| Formula | Symmetry | System | Functional | Result |
|---|---|---|---|---|
| Mg2GdAg | I4/mmm, no. 139 | tin incorporated on the magnesium sublattice, 1 of 16 replaced | DFT-r2SCAN | total spin magnetic moment of the cell 0.000 μ_B; largest atomic spin magnetic moment 7.450 μ_B |
| Zr4NbPd3 | P4/mmm, no. 123 | - | DFT-PBEsol | B0 146 GPa |
| SrTiF6 | Fm-3m, no. 225 | bismuth incorporated on the titanium sublattice, 1 of 4 replaced | LDA+U | total spin magnetic moment of the cell 1 μ_B; largest atomic spin magnetic moment 0.232 μ_B |
| LaMnNP | P4/nmm, no. 129 | barium incorporated on the lanthanum sublattice, 1 of 8 replaced | DFT-PBEsol | DOS within ~0.4 eV of EF 0.425 states/eV per atom; spin polarization around the Fermi energy -12.27 %; total spin magnetic moment of the cell 11.72 μ_B; largest atomic spin magnetic moment 1.516 μ_B |